Task: estimate the r2SCAN+rVV10 result for the trimolybdenum silicide (100)/magnesium cyanamide (01-12) interface.
Answer: minimum distance across the interface d_min 2.31 angstrom and interfacial dipole 1.65 eV

Task: estimate the r2SCAN+rVV10 result for the silver(110)/InGaP2(100) [zincblende (110)] interface.
Answer: minimum distance across the interface d_min 2.49 angstrom and interfacial dipole -0.502 eV

Q: What does r2SCAN+rVV10 give for P63/mmc Ti(10-11) on I-42m Cu2ZnSiTe4(103)?
A: The minimum distance across the interface d_min is 2.53 angstrom and the interfacial dipole is -1.32 eV.

Q: What does r2SCAN+rVV10 give for P4/nmm HfSiS(001) on P63/mmc LiNbO2(0001)?
A: The minimum distance across the interface d_min is 2.47 angstrom and the interfacial dipole is 3.20 eV.

Q: What does r2SCAN+rVV10 give for the scandium diboride (10-11)/rhombohedral gallium oxide (10-11) interface, coincidence cell 3?
A: The minimum distance across the interface d_min is 1.48 angstrom and the interfacial dipole is -0.596 eV.

Q: What does r2SCAN+rVV10 give for the ScPt3(100)/yttrium sulfide (10-1) interface?
A: The minimum distance across the interface d_min is 2.31 angstrom and the interfacial dipole is 1.32 eV.

Task: estimate the r2SCAN+rVV10 result for P63/mmc Ti2AlC(0001) on F-43m ZnS(110).
Answer: minimum distance across the interface d_min 2.42 angstrom and interfacial dipole 0.697 eV

Task: estimate the r2SCAN+rVV10 result for the silicon ditelluride (0001)/lead selenide (111) interface.
Answer: minimum distance across the interface d_min 3.31 angstrom and interfacial dipole 0.694 eV

Q: What does r2SCAN+rVV10 give for the vanadium nitride (100)/zirconium oxysulfide (100) interface?
A: The minimum distance across the interface d_min is 2.11 angstrom and the interfacial dipole is 0.293 eV.

Task: estimate the r2SCAN+rVV10 result for the antimony(0001)/antimony trisulfide (100) interface.
Answer: minimum distance across the interface d_min 3.42 angstrom and interfacial dipole 0.00237 eV

Q: What does r2SCAN+rVV10 give for the potassium telluride (111)/silicon(111) interface?
A: The minimum distance across the interface d_min is 2.59 angstrom.

Task: estimate the r2SCAN+rVV10 result for Fm-3m NdS(100) on I4/mmm Ba2HfS4(001).
Answer: minimum distance across the interface d_min 2.79 angstrom and interfacial dipole -0.225 eV

Task: estimate the r2SCAN+rVV10 result for Fm-3m Pt(111) on C2/c PrNbO4(010).
Answer: minimum distance across the interface d_min 2.11 angstrom and interfacial dipole 1.47 eV

Q: What does r2SCAN+rVV10 give for the sodium(110)/nickel fluoride (110) interface?
A: The minimum distance across the interface d_min is 2.30 angstrom and the interfacial dipole is -2.71 eV.

Q: What does r2SCAN+rVV10 give for the Ti2AlC(0001)/tellurium(10-10) interface?
A: The minimum distance across the interface d_min is 2.59 angstrom and the interfacial dipole is 0.207 eV.

Task: estimate the r2SCAN+rVV10 result for the SrSn2As2(0001)/disilicon dinitride oxide (100) interface.
Answer: minimum distance across the interface d_min 1.99 angstrom

Q: What does r2SCAN+rVV10 give for the Pt2B(0001)/monoclinic HZO(102) [ferroelectric hafnia (210)] interface?
A: The minimum distance across the interface d_min is 2.04 angstrom and the interfacial dipole is 0.910 eV.

Q: What does r2SCAN+rVV10 give for Fm-3m Cu(100) on Pbcn BiVO4(010)?
A: The minimum distance across the interface d_min is 1.97 angstrom and the interfacial dipole is -0.391 eV.

Q: What does r2SCAN+rVV10 give for the copper(100)/barium orthostannate (001) interface?
A: The minimum distance across the interface d_min is 2.04 angstrom and the interfacial dipole is 2.94 eV.

Q: What does r2SCAN+rVV10 give for the BST50(110) [perovskite (100)]/Sr2Sn(001) interface?
A: The minimum distance across the interface d_min is 2.45 angstrom.

Q: What does r2SCAN+rVV10 give for Fm-3m Ac(100) on P-42m AgIn5Se8(001)?
A: The minimum distance across the interface d_min is 2.95 angstrom and the interfacial dipole is -2.79 eV.

Task: estimate the r2SCAN+rVV10 result for P63/mmc Hf(10-10) on I222 Ag2BaSnS4(010).
Answer: minimum distance across the interface d_min 2.43 angstrom and interfacial dipole -0.672 eV

Task: estimate the r2SCAN+rVV10 result for the Nb2Se3(10-1)/cubic cadmium selenide (110) interface.
Answer: minimum distance across the interface d_min 3.04 angstrom and interfacial dipole -0.0925 eV

Task: estimate the r2SCAN+rVV10 result for Pna21 ZnGeN2(010) on R-3c LaAlO3(01-12).
Answer: minimum distance across the interface d_min 1.83 angstrom